Simulation summary

Compound	Space group	Case	Method	Remark	Result	measured
Sn₂CdMgO₆	R3	-	PBE+D3(BJ)	-	direction-averaged hole mass m_h (harmonic mean) 2.316 m_0	-
AlIn₃P₂As₂	Pm	-	PBEsol	-	cell volume per atom 25 Å^3/atom	-
ZnCdS₂	P3m1	-1% biaxial strain in the (0001) plane	HSE06@PBE	-	computed smallest direct gap 2.411 eV	-
PbFe2SnO6	R3	-	PBEsol	-	largest local spin magnetic moment μ_spin 3.709 Bohr magnetons; direction-averaged hole mass m_h (harmonic mean) 1.689 m_0	-
InGa5N6	Cm	+1% biaxial strain in the (001) plane, other dimensions held	PBEsol	-	electron effective mass 0.13 m_0	-
Al₃GaAs₄	P3̄m1	-3.6% biaxial strain in the (11-20) plane	r2SCAN+rVV10	-	N(E) within ~0.2 eV of E_F 0.240 states/eV per atom	-
CoFeB₂	Pmn2₁	+0.75% biaxial strain in the (001) plane	PET-OMat-S (machine-learned potential)	-	energy relative to the unstrained structure 1.284 meV/atom; average in-plane stress (tensile positive) 3.454 GPa	-
TiPbO₃	P4mm	+1.2% biaxial strain in the (100) plane	HSE06	-	computed E_g 2.8 eV	-
1T-HfSe₂	-	-	rVV10	-	shear modulus (VRH average) 23.29 GPa; modulus of elasticity (Hill average) 57.44 GPa; elastic constant C11 112.2 GPa; elastic constant C12 23.68 GPa; elastic constant C13 11.25 GPa	-
cubic AlSb	-	-	rSCAN	-	computed E_g 1.5 eV	band gap = 1.6 eV (sphalerite, 298 K)
Mo₂S₃Se	P3̄m1	-	GFN1-xTB (tight binding)	doubtful: it relaxed to a cell whose proportions differ from the given one's by over 8%	direction-averaged hole mass m_h (harmonic mean) 1.087 m_0	-
β-GeTe	-	-	r2SCAN	doubtful: the gap is so narrow that the bands may be crossed or inverted	computed E_g 0.1 eV	GeTe (R3m): optical gap = 0.5 eV
Al₈Fe₄Y	I4/mmm	-0.8% biaxial strain in the (001) plane	PET-OMat-S (machine-learned potential)	-	cell volume per atom 14 Å^3/atom	-
ZrHf₃O₈	Amm2	+1.6% uniaxial strain along [100], other dimensions held	r2SCAN+rVV10	-	electron effective mass 0.89 m_0	-
Ti3Ta3Al2C4	P-3m1	-	PET-MAD-S 1.6 (machine-learned potential)	-	shear modulus (VRH average) 124.2 GPa; modulus of elasticity (Hill average) 296.2 GPa; elastic constant C11 315.4 GPa; elastic constant C12 78.27 GPa; elastic constant C13 92.49 GPa; elastic constant C33 286.8 GPa	-
NaInO2	R-3m	at 4.5 GPa	PBE	-	calculated density 5.703 g/cm^3; mean nearest-neighbour distance 2.267 angstrom; mean bond length between the In site and its 4 nearest neighbours 2.218 angstrom	-
AuO2F6	P-1	at 4.5 GPa	r2SCAN+D3(BJ)	-	longest O–neighbour distance in the first coordination sphere 1.163 angstrom; change in cell volume -11.05 %	-
TmNiGa4	Cmcm	-	PBE	-	cell volume per atom 17 Å^3/atom	-
MoWN₂	P3m1	+1% biaxial strain in the (0001) plane	r2SCAN	-	cell volume per atom 10 Å^3/atom	-
Bi₃SbSeTe₅	Cm	+2% biaxial strain in the (100) plane	PBE+D3	-	cell volume per atom 34 Å^3/atom	-
NiVAs2	Pmn21	+0.8% uniaxial strain along [100]	PBE	-	computed E_g 0.0 eV	-
Mn₂Te₃O₉	P6₃/m	-	r2SCAN	-	largest local spin magnetic moment μ_spin 3.850 Bohr magnetons	-
MoTi₃	Fm3̄m	-	r2SCAN	doubtful; without LO-TO splitting	highest optical phonon frequency at Γ 259 cm⁻¹	-
B₆N₅As	Cm	-	PBE+D3(BJ)	-	calculated density 2.523 g/cm^3; mean nearest-neighbour distance 1.497 angstrom; unit-cell parameter a 13.11 angstrom; length of lattice vector b 2.551 angstrom; cell length c 9.095 angstrom; β angle of the conventional unit cell 114.7 deg	-
Hg₄CsAs₃	P4/mmm	-	PBEsol	-	N(E) within ~0.2 eV of E_F 0.367 states/eV per atom	-
SrCeO3	P3m1	-3% biaxial strain in the (0001) plane	PBEsol0	-	computed E_g 4.4 eV	-
Ni₃CoSi₈	R3̄m	-	PBE	-	cell volume per atom 13 Å^3/atom	-
SnPbO₃	P4mm	on the lattice of PbTiO3	GLLB-SC	-	electron effective mass 0.36 m_0	-
GeSi₉	I4̄m2	+1.6% uniaxial strain along [100], other dimensions held	PBEsol	-	electron effective mass 0.27 m_0	-
Zr₂PbBaO₆	P4/mmm	-	GLLB-SC	-	electron effective mass 0.81 m_0	-
Hg₈Se₂Te₃S₃	Pm	-	Stillinger-Weber (force field)	-	B_0 51 GPa	-
Pb₃GeTeSe₃	Cm	-	PBE	-	lowest zone-center optical phonon frequency (negative if imaginary) -29.57 cm⁻¹	-